Simulation summary

At the DFT-HSE06 level, InScB2P4 (I-42m) shows a calculated lowest direct bandgap of 0.647 eV.